With rev-vdW-DF2, we obtain for CCHCHCHCC adsorbed on Ir(111) precovered with 5.8 O per nm² (1.03 nm² cell) a d(C_ads–Ir_surf), shortest of 1.98 Å, a largest C-C bond length inside the adsorbate of 1.42 Å and a r(C–H) within the adsorbate of 1.09 Å.